{"compound": "Cs2RbInSb2", "space_group": "Ibam", "method": "r²SCAN+rVV10", "⟨q_Bader⟩(Cs) [e]": 0.70, "⟨q_Bader⟩(Rb) [e]": 0.70, "⟨q_Bader⟩(In) [e]": 0.40, "⟨q_Bader⟩(Sb) [e]": -1.25}
{"compound": "Ti6NiTe2", "space_group": "P-62m", "method": "r²SCAN", "Drude plasma energy ħΩ_p [eV]": 2.47, "square root of the mean-square Fermi velocity [×10⁵ m/s]": 2.37, "electrical resistivity times electron MFP [×10⁻¹⁶ Ω m²]": 20.4, "minimum plasma frequency [eV]": 0.92, "maximum plasma energy ħω_p [eV]": 4.07, "ρ × λ (best axis) [×10⁻¹⁶ Ω m²]": 7.56}
{"compound": "monoclinic indium chromium fluoride In₂CrF₆", "space_group": "C2/m, #12", "method": "r²SCAN+U+rVV10", "magnitude of the Cr quadrupole coupling constant [MHz]": 1.71, "highest Cr NQR frequency [MHz]": 0.911}
{"compound": "monoclinic SrEu(CN₂)Cl₂", "space_group": "Cm, #8", "method": "r²SCAN", "atomic volume [A^3/atom]": 20.9}
{"compound": "hexagonal yttrium niobium boride YNbB₄", "space_group": "P6/mmm, #191", "method": "r²SCAN", "D(EF) [per eV per atom]": 0.16}
{"compound": "monoclinic manganese chromium oxide Mn₃Cr₃O₈", "space_group": "C2/m, #12", "method": "r²SCAN+U shifted to the HSE06 gap", "n(589 nm) nearly ⊥ bc": 2.13, "refractive index n for 589 nm light polarised at 5° to the c axis": 2.26, "refractive index along the b axis at 589 nm": 2.27}
{"compound": "YMg6Ag2", "space_group": "P4/mmm", "method": "r²SCAN", "shortest Ag–Ag bond length [Å]": 2.65, "first-neighbor distance r(Mg–Ag) [Å]": 2.74, "shortest Mg–Mg bond length [Å]": 3.06, "first-neighbor distance r(Y–Ag) [Å]": 3.33}
{"compound": "Mn6Ga5", "space_group": "P63/mmc", "method": "r²SCAN", "D(EF) [per eV per atom]": 0.48}
{"compound": "monoclinic palladium gold antimonide Pd₃Au₂Sb₂", "space_group": "C2/m, #12", "method": "r²SCAN", "resistivity × MFP, worst axis [×10⁻¹⁶ Ω m²]": 36.8}
{"compound": "monoclinic intermetallic Y₂Sc₃Pt₂", "space_group": "C2/m, #12", "method": "r²SCAN", "first-neighbor distance r(Sc–Pt) [Å]": 2.73, "first-neighbor distance r(Y–Pt) [Å]": 2.96}
{"compound": "tetragonal intermetallic PtBi₄", "space_group": "I4₁/a, #88", "method": "r²SCAN+rVV10", "interband contribution to ε2 at 0.5 eV": 131, "interband contribution to ε2 at 0.75 eV": 80, "interband contribution to ε2 at 1 eV": 55, "interband contribution to ε2 at 1.25 eV": 44, "interband contribution to ε2 at 1.5 eV": 34, "interband contribution to ε2 at 2 eV": 24}
{"compound": "La3Zn3SbSi2O14", "space_group": "P321", "method": "r²SCAN", "electron effective mass m* [m_e]": 0.58}
{"compound": "NbOCl2", "space_group": "C2", "method": "r²SCAN+rVV10", "first-neighbor distance r(Nb–O) [Å]": 1.81, "first-neighbor distance r(Nb–Cl) [Å]": 2.44}
{"compound": "tetragonal intermetallic LaCuGa₅", "space_group": "P4/mmm, #123", "method": "r²SCAN", "Vzz(La) [×10²¹ V/m²]": 1.67, "η of the EFG at La": 0.00, "magnitude of the La quadrupole coupling constant [MHz]": 8.31, "highest La NQR frequency [MHz]": 1.78, "Vzz(Cu) [×10²¹ V/m²]": -0.82, "η of the EFG at Cu": 0.00}
{"compound": "tetragonal intermetallic Ir₃InAl₂", "space_group": "P4/mmm, #123", "method": "r²SCAN", "average interband contribution to Im(ε) in the 800–2500 nm range": 21}
{"compound": "rhombohedral ruthenium sulfide Ru₃S₈", "space_group": "R3̄, #148", "method": "r²SCAN", "bare intraband plasma frequency ħω_p [eV]": 1.92, "lowest principal unscreened plasma frequency [eV]": 1.86, "first (lowest) plasmon energy [eV]": 23.09, "total solar absorptance of an opaque surface [%]": 65, "fraction of daylight transmitted by a 10-nm-thick film [%]": 42, "spectral width of the hyperbolic regime [eV]": 0.00}
{"compound": "Y7CoCl12", "space_group": "R-3", "method": "HSE", "calculated VBM–CBM gap [eV]": 0.79}
{"compound": "C4H6O2N2", "space_group": "Pc", "method": "r²SCAN+rVV10", "me* (DOS) [m_e]": 4.5, "electron effective density of states (Nc) at 300 K [cm⁻³]": 2.4e+20, "gap to the next-higher conduction band [eV]": 0.00, "effective mass (holes) [m_e]": 3.9, "DOS effective mass m*_DOS (holes) [m_e]": 4.4, "valence band effective density of states Nv at 300 K [cm⁻³]": 2.3e+20}
{"compound": "La2Pd2Ga", "space_group": "C2/m", "method": "r²SCAN", "real relative permittivity (n² − k²) at 633 nm": -7.1, "imaginary part of the dielectric constant at a wavelength of 633 nm": 13}
{"compound": "PtTe5", "space_group": "C2/m", "method": "r²SCAN+rVV10", "Pt 5d orbital occupancy per atom": 8.8, "occupied Pt 5d band center relative to the Fermi level [eV]": -4.12, "Te 5s orbital occupancy per atom": 1.9, "occupied Te 5s band center relative to the Fermi level [eV]": -11.74, "Te 5p orbital occupancy per atom": 4.0, "occupied Te 5p band center relative to the Fermi level [eV]": -3.62}
{"compound": "tetragonal intermetallic Sr₂Mg₃GaSn₄", "space_group": "P4̄m2, #115", "method": "r²SCAN", "average atomic basin volume of strontium from Bader analysis [Å^3]": 22.6, "average atomic basin volume of magnesium from Bader analysis [Å^3]": 8.0, "average atomic basin volume of gallium from Bader analysis [Å^3]": 25.1, "average atomic basin volume of tin from Bader analysis [Å^3]": 45.5}
{"compound": "C10H12N2O5", "space_group": "P21", "method": "r²SCAN+rVV10", "calculated direct band gap [eV]": 3.81}
{"compound": "CaMg4Pd15", "space_group": "P4/mmm", "method": "r²SCAN", "reflectivity at 450 nm [%]": 57, "reflectivity at 550 nm [%]": 57, "reflectivity at 633 nm [%]": 55, "reflectivity at 650 nm [%]": 56}
{"compound": "monoclinic Na₃Cr(PO₄)₂", "space_group": "C2/m, #12", "method": "r²SCAN+U", "magnetic transition temperature (MFA) [K]": 8.5, "TCW [K]": -6.7}